DFT results

Within MACE-MPA-0+D3(BJ) (machine-learned potential), TaNb2P3 (Cm) (-1.5% uniaxial strain along [010]) is found to have a V/N of 15.0 A^3/atom.
Within GGA-PBEsol, Hf3TiSe8 (Cmmm) is found to have a V/N of 21.7 A^3/atom.
Within GGA-PBEsol, Cu$_2$MnGaSe$_4$ (No. 82) (uniaxially strained by -0.5% along [001]) is found to have a V/N of 21.3 A^3/atom.
2H-SiGe was studied in r²SCAN, where its V/N equals 21.4 A^3/atom.
Within GGA-PBEsol, Ag$_2$CuSn (No. 187) (under an applied pressure of 4 GPa) is found to have a V/N of 16.8 A^3/atom.
Within GGA-PBEsol, Li$_2$Ba$_2$Cd$_3$Sn$_3$ (No. 8) (ε$_{biax}$ = -2.25% in the (100) plane) (remark: doubtful: the k-mesh, or the interpolation on it, may be too coarse) is found to have a V/N of 26.4 A^3/atom.
TaWMoP3 (Amm2) was studied in PET-OMat-S (machine-learned potential), where its V/N equals 15.0 A^3/atom.
Within GGA-PBEsol, Mg$_2$SSe (No. 166) (ε$_{biax}$ = -1.2% in the (11$\bar{2}$0) plane) is found to have a V/N of 18.5 A^3/atom.